DFT results

According to r2SCAN+rVV10, Y2RhGe in Amm2 has a volume of 22.0 Å³/atom.